DFT-LDA gives a tellurium dopant on a selenium site (next to 3 Zr) in trigonal S6 Se2 Sn3 Zr1 [P3m1] (substituted fraction x = 1/6) (remark: doubtful: it includes the strain energy of another functional's geometry) a substitution energy of 0.80 eV.

r2SCAN meta-GGA gives Co substituting for Ru in NaBa3RuO6 [R-3c] (1 in 4) (remark: not the ground state) a substitution energy of 1.99 eV.

DFT (PBEsol) gives a silicon dopant on an antimony site in hexagonal Ru1 Sb3 Zr5 [P6$_{3}$/mcm] (substituted fraction x = 1/12) a substitution energy of -0.15 eV.

r2SCAN meta-GGA predicts that a tellurium dopant on an arsenic site (next to 4 Al) in trigonal ordered Ga$_{0.5}$Al$_{1.5}$NAs [P3m1] (substituted fraction x = 1/8) has a substitution energy of 1.08 eV.

HSE06 hybrid DFT gives Mg substituting for Li in LiInP2O7 [P21] (1 in 6) a substitution energy of 1.42 eV.

BLYP gives a silicon dopant on a ruthenium site in triclinic Ba2 La1 O6 Ru1 [P$\bar{1}$] (substituted fraction x = 1/4) (remark: not the ground state; doubtful: it includes the strain energy of another functional's geometry) a substitution energy of -2.62 eV.

MACE-MPA-0 (machine-learned potential) predicts that a tungsten dopant on a vanadium site in 211 MAX phase V$_{2}$AlC (substituted fraction x = 1/16) has a substitution energy of 0.90 eV.

DFT (PBEsol) gives Mo substituting for Fe in Fe2B [I4/mcm] (1 in 16) a substitution energy of 0.57 eV.

r2SCAN meta-GGA predicts that a cadmium dopant on a scandium site in orthorhombic ordered Sc$_{0.4}$In$_{0.4}$Ga$_{0.2}$N [Immm] (substituted fraction x = 1/6) has a substitution energy of 6.31 eV.

DFT (PBEsol) predicts that As substituting for S (site 3 of 3) in TiSnS2Se2 [Cm] (1 in 12) has a substitution energy of 1.34 eV.

DFT (PBEsol) gives a zinc dopant on a germanium site in A15 Mo$_{3}$Ge [Pm$\bar{3}$n] (substituted fraction x = 1/8) a substitution energy of 0.50 eV.

r2SCAN+SOC predicts that Ge substituting for In (next to 2 N) in In4N3As [Pmm2] (1 in 16) (remark: doubtful: it includes the strain energy of another functional's geometry) has a substitution energy of 0.53 eV.

r2SCAN meta-GGA gives a sulfur dopant on a selenium site in tetragonal Ag1 Cu1 In2 Se4 [I$\bar{4}$2m] (substituted fraction x = 1/16) a substitution energy of -0.13 eV.

r2SCAN meta-GGA predicts that a tantalum dopant on an indium site in roquesite (CuInS$_{2}$) (substituted fraction x = 1/8) has a substitution energy of 0.99 eV.

DFT (PBEsol) gives a zinc dopant on a manganese site (10-fold site) in monoclinic Bi3 Mn1 Rh1 [C2/m] (substituted fraction x = 1/6) a substitution energy of -0.96 eV.

r2SCAN meta-GGA predicts that an iridium dopant on a ruthenium site in tetragonal Ca1 O4 Ru1 [I4$_{1}$/amd] (substituted fraction x = 1/8) (remark: doubtful: two programs disagree under PBEsol) has a substitution energy of 2.06 eV.